DFT results

Within r²SCAN, trigonal Al₄HfC₄ [#164] is found to have a nearest-neighbour bond length d(Al–C) of 1.92 Å and a nearest-neighbour bond length d(Hf–C) of 2.34 Å.